Calculated properties

[r²SCAN molecular dynamics] (-111)-oriented hydroxylated monoclinic HfO2 with 2.3 terminal and 2.3 bridging OH per nm², after 3.1 per nm² of its OH were swapped for Cl, one impact of a neutral 25 eV Ar atom, 0° off-normal, 0 K slab, initial line of flight 0.33 Å from Hf (z = 1.4 Å) and 1.66 Å from O (z = 0.9 Å), depth z positive into the slab from the outermost host atom (remark: one trajectory, not a mean): kinetic energy of the slab (at 38 fs) = 10.85 eV, kinetic energy of the slab (at 47 fs) = 9.32 eV, kinetic energy of the slab (at 56 fs) = 7.07 eV, kinetic energy of the slab (at 65 fs) = 5.31 eV, kinetic energy of the slab (at 83 fs) = 5.28 eV, kinetic energy of the slab (at 92 fs) = 4.54 eV